At the HSE level, BeZn3Te4 [I-42m] (+1% biaxial strain in the (001) plane) shows a calculated E_gap of 2.7 eV.
At the SOGGA level, tetragonal LuTi2InC [P4/mmm] (remark: without LO-TO splitting) shows a highest optical phonon frequency at Γ of 619 cm⁻¹.
According to r²SCAN, trigonal CaSn2 [P-3m1] (+4.5% [11-20] uniaxial strain, lateral dimensions fixed) has a uniaxial stress (+ tensile, − compressive) of 2.840 GPa.
According to MACE-MPA-0 (machine-learned potential), trigonal PtNiCuAl3 [P3m1] (-1.2% uniaxial strain parallel to [1-100]) has a volume per atom of 13 Å^3/atom.
According to SCAN0, SrPbSeO6 [P312] has a calculated direct band gap of 4.101 eV.
At the r2SCAN+D4+SOC level, orthorhombic Ga2AlSb3 [C222_1] shows a calculated direct band gap of 0.663 eV.
At the GGA-PBEsol level, orthorhombic SrAgAsO4 [Cmcm] shows a calculated E_gap of 1.3 eV.
At the GGA-PBEsol level, Mg2Cd2Se3S [Pmm2] shows an electron effective mass m* of 0.24 m0.
According to SevenNet-l3i5 (machine-learned potential), cubic CsLiSeO4 [F-43m] has a volume per atom of 21 Å^3/atom.
According to r²SCAN, tetragonal ordered In0.75Ga0.25N [I-42m] ((001) in-plane biaxial strain of +2%) has a volume per atom of 15 Å^3/atom.
At the GGA-PBEsol level, SrGeP2 [I-42d] shows a direction-averaged hole mass m_h (harmonic mean) of 0.299 m0, a Hill shear modulus of 16.02 GPa, an aggregate Young's modulus Y (VRH) of 43.59 GPa, a stiffness matrix element C11 of 123.3 GPa and a stiffness matrix element C12 of 54.17 GPa.
At the r²SCAN level, In2Al5P7 [I-4m2] shows an electron effective mass m* of 0.38 m0.